DFT results

[DFT (r2SCAN)] cubic Ti6PtIn in Pm-3 (remark: metallic, and in good metals electrons carry most of the heat): κ_e (Wiedemann–Franz, 300 K) = 10 W/(m K), Pugh ratio (K/G) = 2.04, longitudinal speed of sound = 5.39 km s⁻¹, shear sound velocity = 2.94 km s⁻¹, v_m = 3.28 km s⁻¹, characteristic Debye temperature Θ = 380 K, minimal lattice thermal conductivity (k_min) = 0.95 W/(m K)
[DFT (r2SCAN)] rhombohedral Ca3Ag2Al7 in R-3m (remark: metallic, and in good metals electrons carry most of the heat): κ_e (Wiedemann–Franz, 300 K) = 43 W/(m K), Pugh ratio (K/G) = 1.49, longitudinal speed of sound = 6.05 km s⁻¹, shear sound velocity = 3.60 km s⁻¹, v_m = 3.99 km s⁻¹, characteristic Debye temperature Θ = 436 K, minimal lattice thermal conductivity (k_min) = 0.99 W/(m K)
[DFT (r2SCAN)] tetragonal Nb2Co in I4/mcm (remark: metallic, and in good metals electrons carry most of the heat): κ_e (Wiedemann–Franz, 300 K) = 16 W/(m K), Pugh ratio (K/G) = 3.13, longitudinal speed of sound = 5.83 km s⁻¹, shear sound velocity = 2.76 km s⁻¹, v_m = 3.10 km s⁻¹, characteristic Debye temperature Θ = 372 K, minimal lattice thermal conductivity (k_min) = 1.0 W/(m K)
[DFT (r2SCAN)] Nb5Mo3 in P4/mmm (remark: metallic, and in good metals electrons carry most of the heat): κ_e (Wiedemann–Franz, 300 K) = 98 W/(m K), Pugh ratio (K/G) = 3.42, longitudinal speed of sound = 5.62 km s⁻¹, shear sound velocity = 2.58 km s⁻¹, v_m = 2.91 km s⁻¹, characteristic Debye temperature Θ = 336 K, minimal lattice thermal conductivity (k_min) = 0.91 W/(m K)
[DFT (r2SCAN)] orthorhombic NdNiSn in Pnma (remark: metallic, and in good metals electrons carry most of the heat): κ_e (Wiedemann–Franz, 300 K) = 9.4 W/(m K), Pugh ratio (K/G) = 2.42, longitudinal speed of sound = 4.00 km s⁻¹, shear sound velocity = 2.06 km s⁻¹, v_m = 2.31 km s⁻¹, characteristic Debye temperature Θ = 247 K, minimal lattice thermal conductivity (k_min) = 0.58 W/(m K)
[DFT (r2SCAN)] tetragonal BaNb4O6 in P4/mmm (remark: metallic, and in good metals electrons carry most of the heat): κ_e (Wiedemann–Franz, 300 K) = 29 W/(m K), Pugh ratio (K/G) = 1.68, longitudinal speed of sound = 7.23 km s⁻¹, shear sound velocity = 4.17 km s⁻¹, v_m = 4.63 km s⁻¹, characteristic Debye temperature Θ = 584 K, minimal lattice thermal conductivity (k_min) = 1.6 W/(m K)
[DFT (r2SCAN)] Ti3Ge in Cmcm (remark: metallic, and in good metals electrons carry most of the heat): κ_e (Wiedemann–Franz, 300 K) = 13 W/(m K), Pugh ratio (K/G) = 2.18, longitudinal speed of sound = 6.07 km s⁻¹, shear sound velocity = 3.23 km s⁻¹, v_m = 3.61 km s⁻¹, characteristic Debye temperature Θ = 427 K, minimal lattice thermal conductivity (k_min) = 1.1 W/(m K)
[DFT (r2SCAN)] cubic Laves phase SrPd2 (remark: metallic, and in good metals electrons carry most of the heat): κ_e (Wiedemann–Franz, 300 K) = 39 W/(m K), Pugh ratio (K/G) = 2.61, longitudinal speed of sound = 4.09 km s⁻¹, shear sound velocity = 2.06 km s⁻¹, v_m = 2.31 km s⁻¹, characteristic Debye temperature Θ = 252 K, minimal lattice thermal conductivity (k_min) = 0.61 W/(m K)